Relaxed structures from a DFT study of the gas-phase insertion HfCl4 + SiHCl → Hf(SiHCl2)Cl3

They can include metastable forms and fragments. Learned potentials proposed many of the starting structures.

An intermediate (5 Cl, 1 H, 1 Hf and 1 Si atoms, singlet), relaxed in ωB97X-D3(BJ):
8
pbc="F F F"
Hf 0.486 0.466 -0.238
Cl 1.57 1.388 1.604
Cl -1.187 -1.209 -1.362
Cl 2.238 -0.734 -1.192
Cl 0.015 2.223 -1.686
Si -1.45 -1.543 0.827
H 0.099 -1.239 0.968
Cl -1.771 0.65 1.08
